DFT results

At the DFT-PBEsol level, B2 RuAl (space group Pm-3m, cubic) (remark: without LO-TO splitting) shows a highest zone-center phonon of 323 cm⁻¹.

According to DFT-PBEsol, AlSc2Ga3N6 (space group P3m1, trigonal) (uniaxially strained by -2% along [0001]) has a lattice constant a of 3.056 Å, a lattice constant c of 14.40 Å, a density of 5.844 g/cm³, a mean distance to the nearest neighbour of 2.116 Å, a shortest distance from Ga to its first shell of neighbours of 2.109 Å and a longest distance from Ga to its first shell of neighbours of 2.145 Å.

According to DFT (LDA), Cr2AlB2 MAB phase has a density of states within about 0.2 eV of the Fermi level of 0.513 states/eV per atom.

At the GW (G₀W₀@PBE) level, cubic CsPbBr3 (space group Pm-3m) (-1% uniaxial strain along [110]) shows a calculated band gap of 2.4 eV.